Simulation summary

DFT-r2SCAN predicts that CsAuO (I4/mmm) has an electronic part of the relative permittivity (εel) of 3.76, a min. optical phonon freq. (Γ point) of 31 cm^-1 and an ω_max(Γ) with LO–TO splitting of 559 cm^-1.